Computed values

At the binary-encounter-Bethe (BEB) theory on Hartree-Fock orbitals with an ωB97M-V threshold level, gaseous ClCO (name: chloroformyl radical) (remark: not checked against measurements) shows a Maxwellian EII rate coefficient at kT_e = 2 eV of 7.2e-17 m³/s, a Maxwellian EII rate coefficient at kT_e = 3 eV of 6.9e-16 m³/s, a Maxwellian EII rate coefficient at kT_e = 5 eV of 5.4e-15 m³/s and a Maxwellian EII rate coefficient at kT_e = 10 eV of 3.2e-14 m³/s.

According to binary-encounter-Bethe (BEB) theory on Hartree-Fock orbitals with an ωB97M-V threshold, gaseous ZnCl(NH2) (name: amidochlorozinc) (remark: not checked against measurements) has a Maxwellian EII rate coefficient at kT_e = 2 eV of 1.9e-16 m³/s, a Maxwellian EII rate coefficient at kT_e = 3 eV of 1.7e-15 m³/s, a Maxwellian EII rate coefficient at kT_e = 5 eV of 1.1e-14 m³/s and a Maxwellian EII rate coefficient at kT_e = 10 eV of 5.7e-14 m³/s.

According to binary-encounter-Bethe (BEB) theory on Hartree-Fock orbitals with an ωB97M-V threshold, gaseous BeI2 (name: beryllium diiodide) (remark: not checked against measurements) has a Maxwellian EII rate coefficient at kT_e = 2 eV of 6.1e-16 m³/s, a Maxwellian EII rate coefficient at kT_e = 3 eV of 4.6e-15 m³/s, a Maxwellian EII rate coefficient at kT_e = 5 eV of 2.6e-14 m³/s and a Maxwellian EII rate coefficient at kT_e = 10 eV of 1.1e-13 m³/s.

According to binary-encounter-Bethe (BEB) theory on Hartree-Fock orbitals with an ωB97M-V threshold, gaseous B(SiMe3)Cl2 (name: dichloro(trimethylsilyl)borane) (remark: not checked against measurements) has a Maxwellian EII rate coefficient at kT_e = 2 eV of 3.3e-16 m³/s, a Maxwellian EII rate coefficient at kT_e = 3 eV of 3.1e-15 m³/s, a Maxwellian EII rate coefficient at kT_e = 5 eV of 2.3e-14 m³/s and a Maxwellian EII rate coefficient at kT_e = 10 eV of 1.3e-13 m³/s.

According to binary-encounter-Bethe (BEB) theory on Hartree-Fock orbitals with an ωB97M-V threshold, gaseous HOI (name: hypoiodous acid) (remark: not checked against measurements) has a Maxwellian EII rate coefficient at kT_e = 2 eV of 2.9e-16 m³/s, a Maxwellian EII rate coefficient at kT_e = 3 eV of 2.1e-15 m³/s, a Maxwellian EII rate coefficient at kT_e = 5 eV of 1.2e-14 m³/s and a Maxwellian EII rate coefficient at kT_e = 10 eV of 5.4e-14 m³/s.

At the binary-encounter-Bethe (BEB) theory on Hartree-Fock orbitals with an ωB97M-V threshold level, gaseous CHClI (name: chloroiodomethyl radical) (remark: not checked against measurements) shows a Maxwellian EII rate coefficient at kT_e = 2 eV of 4.8e-16 m³/s, a Maxwellian EII rate coefficient at kT_e = 3 eV of 3.3e-15 m³/s, a Maxwellian EII rate coefficient at kT_e = 5 eV of 1.8e-14 m³/s and a Maxwellian EII rate coefficient at kT_e = 10 eV of 8.4e-14 m³/s.

According to binary-encounter-Bethe (BEB) theory on Hartree-Fock orbitals with an ωB97M-V threshold, gaseous Mo(C2H4) (name: (ethylene)molybdenum) (remark: not checked against measurements; Hartree-Fock's electronic state may differ from DFT's) has a Maxwellian EII rate coefficient at kT_e = 2 eV of 1.3e-15 m³/s, a Maxwellian EII rate coefficient at kT_e = 3 eV of 6.5e-15 m³/s, a Maxwellian EII rate coefficient at kT_e = 5 eV of 2.9e-14 m³/s and a Maxwellian EII rate coefficient at kT_e = 10 eV of 1.1e-13 m³/s.

At the binary-encounter-Bethe (BEB) theory on Hartree-Fock orbitals with an ωB97M-V threshold level, gaseous GeCl3(NSi2H6) (name: trichloro(disilylamino)germane) (remark: not checked against measurements) shows a Maxwellian EII rate coefficient at kT_e = 2 eV of 2.8e-16 m³/s, a Maxwellian EII rate coefficient at kT_e = 3 eV of 3e-15 m³/s, a Maxwellian EII rate coefficient at kT_e = 5 eV of 2.4e-14 m³/s and a Maxwellian EII rate coefficient at kT_e = 10 eV of 1.4e-13 m³/s.

At the binary-encounter-Bethe (BEB) theory on Hartree-Fock orbitals with an ωB97M-V threshold level, gaseous Me2CO (name: acetone) (remark: not checked against measurements) shows a Maxwellian EII rate coefficient at kT_e = 2 eV of 1.3e-16 m³/s, a Maxwellian EII rate coefficient at kT_e = 3 eV of 1.1e-15 m³/s, a Maxwellian EII rate coefficient at kT_e = 5 eV of 8.2e-15 m³/s and a Maxwellian EII rate coefficient at kT_e = 10 eV of 4.9e-14 m³/s.

At the binary-encounter-Bethe (BEB) theory on Hartree-Fock orbitals with an ωB97M-V threshold level, gaseous SnMe3(OAc) (name: (acetato)trimethyltin) (remark: not checked against measurements) shows a Maxwellian EII rate coefficient at kT_e = 2 eV of 3.2e-16 m³/s, a Maxwellian EII rate coefficient at kT_e = 3 eV of 2.9e-15 m³/s, a Maxwellian EII rate coefficient at kT_e = 5 eV of 2.1e-14 m³/s and a Maxwellian EII rate coefficient at kT_e = 10 eV of 1.2e-13 m³/s.

According to binary-encounter-Bethe (BEB) theory on Hartree-Fock orbitals with an ωB97M-V threshold, gaseous InF3(py) (name: trifluoro(pyridine)indium) (remark: not checked against measurements) has a Maxwellian EII rate coefficient at kT_e = 2 eV of 1.2e-16 m³/s, a Maxwellian EII rate coefficient at kT_e = 3 eV of 1.4e-15 m³/s, a Maxwellian EII rate coefficient at kT_e = 5 eV of 1.2e-14 m³/s and a Maxwellian EII rate coefficient at kT_e = 10 eV of 8.1e-14 m³/s.

At the binary-encounter-Bethe (BEB) theory on Hartree-Fock orbitals with an ωB97M-V threshold level, gaseous W(C6H6) (name: (benzene)tungsten) (remark: not checked against measurements; Hartree-Fock's electronic state may differ from DFT's; a ground state's spin is unsure) shows a Maxwellian EII rate coefficient at kT_e = 2 eV of 3.2e-15 m³/s, a Maxwellian EII rate coefficient at kT_e = 3 eV of 1.3e-14 m³/s, a Maxwellian EII rate coefficient at kT_e = 5 eV of 5.1e-14 m³/s and a Maxwellian EII rate coefficient at kT_e = 10 eV of 1.8e-13 m³/s.

According to binary-encounter-Bethe (BEB) theory on Hartree-Fock orbitals with an ωB97M-V threshold, gaseous WF2Cl2 (name: dichlorodifluorotungsten) (remark: not checked against measurements; Hartree-Fock's electronic state may differ from DFT's) has a Maxwellian EII rate coefficient at kT_e = 2 eV of 2.5e-16 m³/s, a Maxwellian EII rate coefficient at kT_e = 3 eV of 1.9e-15 m³/s, a Maxwellian EII rate coefficient at kT_e = 5 eV of 1.3e-14 m³/s and a Maxwellian EII rate coefficient at kT_e = 10 eV of 7.1e-14 m³/s.

According to binary-encounter-Bethe (BEB) theory on Hartree-Fock orbitals with an ωB97M-V threshold, gaseous SiF3(OEt) (name: ethoxytrifluorosilane) (remark: not checked against measurements) has a Maxwellian EII rate coefficient at kT_e = 2 eV of 5.3e-17 m³/s, a Maxwellian EII rate coefficient at kT_e = 3 eV of 6.7e-16 m³/s, a Maxwellian EII rate coefficient at kT_e = 5 eV of 6.6e-15 m³/s and a Maxwellian EII rate coefficient at kT_e = 10 eV of 4.9e-14 m³/s.

According to binary-encounter-Bethe (BEB) theory on Hartree-Fock orbitals with an ωB97M-V threshold, gaseous GaMeEt (name: ethyl(methyl)gallium) (remark: not checked against measurements) has a Maxwellian EII rate coefficient at kT_e = 2 eV of 7.7e-16 m³/s, a Maxwellian EII rate coefficient at kT_e = 3 eV of 4.1e-15 m³/s, a Maxwellian EII rate coefficient at kT_e = 5 eV of 2e-14 m³/s and a Maxwellian EII rate coefficient at kT_e = 10 eV of 9.1e-14 m³/s.

At the binary-encounter-Bethe (BEB) theory on Hartree-Fock orbitals with an ωB97M-V threshold level, gaseous IrCp(PMe3) (name: (cyclopentadienyl)(trimethylphosphine)iridium) (remark: not checked against measurements; Hartree-Fock's electronic state may differ from DFT's) shows a Maxwellian EII rate coefficient at kT_e = 2 eV of 2.3e-15 m³/s, a Maxwellian EII rate coefficient at kT_e = 3 eV of 1.1e-14 m³/s, a Maxwellian EII rate coefficient at kT_e = 5 eV of 5.4e-14 m³/s and a Maxwellian EII rate coefficient at kT_e = 10 eV of 2.3e-13 m³/s.

According to binary-encounter-Bethe (BEB) theory on Hartree-Fock orbitals with an ωB97M-V threshold, gaseous RhCp(NMe3) (name: (cyclopentadienyl)(trimethylamine)rhodium) (remark: not checked against measurements; Hartree-Fock's electronic state may differ from DFT's) has a Maxwellian EII rate coefficient at kT_e = 2 eV of 2.3e-15 m³/s, a Maxwellian EII rate coefficient at kT_e = 3 eV of 1.1e-14 m³/s, a Maxwellian EII rate coefficient at kT_e = 5 eV of 5e-14 m³/s and a Maxwellian EII rate coefficient at kT_e = 10 eV of 2.1e-13 m³/s.

According to binary-encounter-Bethe (BEB) theory on Hartree-Fock orbitals with an ωB97M-V threshold, gaseous PMe2 (name: dimethylphosphorus) (remark: not checked against measurements) has a Maxwellian EII rate coefficient at kT_e = 2 eV of 4.8e-16 m³/s, a Maxwellian EII rate coefficient at kT_e = 3 eV of 3e-15 m³/s, a Maxwellian EII rate coefficient at kT_e = 5 eV of 1.6e-14 m³/s and a Maxwellian EII rate coefficient at kT_e = 10 eV of 7.5e-14 m³/s.

At the binary-encounter-Bethe (BEB) theory on Hartree-Fock orbitals with an ωB97M-V threshold level, gaseous GaI3 (name: gallium triiodide) (remark: not checked against measurements) shows a Maxwellian EII rate coefficient at kT_e = 2 eV of 7.9e-16 m³/s, a Maxwellian EII rate coefficient at kT_e = 3 eV of 6.1e-15 m³/s, a Maxwellian EII rate coefficient at kT_e = 5 eV of 3.5e-14 m³/s and a Maxwellian EII rate coefficient at kT_e = 10 eV of 1.6e-13 m³/s.

At the binary-encounter-Bethe (BEB) theory on Hartree-Fock orbitals with an ωB97M-V threshold level, gaseous Ga(PH3) (name: (phosphine)gallium) (remark: not checked against measurements) shows a Maxwellian EII rate coefficient at kT_e = 2 eV of 2.8e-15 m³/s, a Maxwellian EII rate coefficient at kT_e = 3 eV of 1e-14 m³/s, a Maxwellian EII rate coefficient at kT_e = 5 eV of 3.3e-14 m³/s and a Maxwellian EII rate coefficient at kT_e = 10 eV of 1e-13 m³/s.

According to binary-encounter-Bethe (BEB) theory on Hartree-Fock orbitals with an ωB97M-V threshold, gaseous SiHFCl2 (name: dichlorofluorosilane) (remark: not checked against measurements) has a Maxwellian EII rate coefficient at kT_e = 2 eV of 8.4e-17 m³/s, a Maxwellian EII rate coefficient at kT_e = 3 eV of 1e-15 m³/s, a Maxwellian EII rate coefficient at kT_e = 5 eV of 8.9e-15 m³/s and a Maxwellian EII rate coefficient at kT_e = 10 eV of 5.6e-14 m³/s.

According to binary-encounter-Bethe (BEB) theory on Hartree-Fock orbitals with an ωB97M-V threshold, gaseous GeHI3 (name: triiodogermane) (remark: not checked against measurements) has a Maxwellian EII rate coefficient at kT_e = 2 eV of 8.6e-16 m³/s, a Maxwellian EII rate coefficient at kT_e = 3 eV of 6.5e-15 m³/s, a Maxwellian EII rate coefficient at kT_e = 5 eV of 3.8e-14 m³/s and a Maxwellian EII rate coefficient at kT_e = 10 eV of 1.7e-13 m³/s.

According to binary-encounter-Bethe (BEB) theory on Hartree-Fock orbitals with an ωB97M-V threshold, gaseous SiH4 (name: silane) (remark: not checked against measurements) has a Maxwellian EII rate coefficient at kT_e = 2 eV of 9.1e-17 m³/s, a Maxwellian EII rate coefficient at kT_e = 3 eV of 9.7e-16 m³/s, a Maxwellian EII rate coefficient at kT_e = 5 eV of 7.3e-15 m³/s and a Maxwellian EII rate coefficient at kT_e = 10 eV of 3.9e-14 m³/s.

At the binary-encounter-Bethe (BEB) theory on Hartree-Fock orbitals with an ωB97M-V threshold level, gaseous CH2=NH (name: methanimine) (remark: not checked against measurements) shows a Maxwellian EII rate coefficient at kT_e = 2 eV of 8.9e-17 m³/s, a Maxwellian EII rate coefficient at kT_e = 3 eV of 7.9e-16 m³/s, a Maxwellian EII rate coefficient at kT_e = 5 eV of 5.5e-15 m³/s and a Maxwellian EII rate coefficient at kT_e = 10 eV of 3e-14 m³/s.